First-principles data

intermediate in the aqueous cleavage of the Si-H bond of SiH(GeH3)(OH)-H (a cluster model of SiGe) by HF, 3 further explicit waters, etchant at 1 mol/L, associative path; at this point: adduct
functional: ωB97M-V/SMD//B3LYP-D4
Si-H WBO (bond to leaving group): 0.90
q_IAO(central Si): 0.95 e
IAO atomic charge on the departing H atom: -0.19 e
Si-F WBO (newly formed bond): 0.35

second transition state in the aqueous oxidation of the Si-H bond of Si(SiH3)(OH)2-H (a cluster model of silicon) by H2O2 with HF, 3 further explicit waters, etchant at 1 mol/L, its parts already together, multistep oxidation; at this point: H-O forms, Si-H breaks, O-O breaks and 2 H transfers
functional: ωB97M-V/SMD//B3LYP-D4
remark: probably too high, as this functional overestimates saddles with a long O-O bond
Si-H WBO (bond to leaving group): 0.53
q_IAO(central Si): 1.33 e
IAO atomic charge on the departing H atom: -0.18 e

the intermediate in the aqueous oxidation of the Si-H bond of Si(SiH3)3-H (a cluster model of silicon) by H2O2, 4 further explicit waters, etchant at 1 mol/L, multistep oxidation; at this point: adduct
functional: ωB97M-V/SMD//B3LYP-D4
Si-H WBO (bond to leaving group): 0.90
q_IAO(central Si): 0.26 e
IAO atomic charge on the departing H atom: -0.15 e
Si-O WBO (newly formed bond): 0.27

the first intermediate in the aqueous oxidation of the Si-H bond of SiF3-H by ClO⁻, 3 further explicit waters, etchant at 1 mol/L, multistep oxidation; at this point: adduct
functional: ωB97M-V/SMD//B3LYP-D4
Si-H WBO (bond to leaving group): 0.80
q_IAO(central Si): 1.77 e
IAO atomic charge on the departing H atom: -0.24 e
Si-O WBO (newly formed bond): 0.50

transition state in the aqueous cleavage of the Si-H bond of Si(SiH3)2(OH)-H (a cluster model of silicon) by acid hydrolysis with H3O⁺, 3 further explicit waters, etchant at 1 mol/L, direct path with no adduct; at this point: Si-O forms, Si-H breaks and 2 H transfers
functional: ωB97M-V/SMD//B3LYP-D4
Si-H WBO (bond to leaving group): 0.38
q_IAO(central Si): 0.90 e
IAO atomic charge on the departing H atom: -0.25 e
bond order (Wiberg) of the nascent Si–O bond: 0.37

third intermediate in the aqueous cleavage of the Si-H bond of SiH2(NH2)-H (a cluster model of hydrogen-rich nitride or polysilazane) by F⁻, 3 further explicit waters, etchant at 1 mol/L, associative path; at this point: adduct
functional: ωB97M-V/SMD//B3LYP-D4
Si-H WBO (bond to leaving group): 0.78
q_IAO(central Si): 1.06 e
IAO atomic charge on the departing H atom: -0.32 e

second transition state in the aqueous oxidation of the Si-H bond of SiH-H on an edge of a ten-atom cage cut from silicon and capped with H, as on a (100) face (a cluster model of silicon) by H2O2 with F⁻, 3 further explicit waters, etchant at 1 mol/L, its parts already together, multistep oxidation; at this point: H-O forms, Si-H breaks, O-O breaks and H transfer
functional: ωB97M-V/SMD//B3LYP-D4
Si-H WBO (bond to leaving group): 0.66
q_IAO(central Si): 0.58 e
IAO atomic charge on the departing H atom: -0.11 e

intermediate in the aqueous cleavage of the Si-H bond of Si(OSiH3)(SiH3)2-H (a cluster model of silicon's native oxide) by NH2O⁻, 3 further explicit waters, etchant at 1 mol/L, associative path; at this point: adduct
functional: ωB97M-V/SMD//B3LYP-D4
Si-H WBO (bond to leaving group): 0.87
q_IAO(central Si): 0.71 e
IAO atomic charge on the departing H atom: -0.19 e